Within DFT-r2SCAN, tetragonal Hf5MoRu4 (space group P4/mmm, #123) is found to have a distance between the nearest hafnium and ruthenium atoms of 2.78 Å and a distance between the nearest hafnium and molybdenum atoms of 2.84 Å.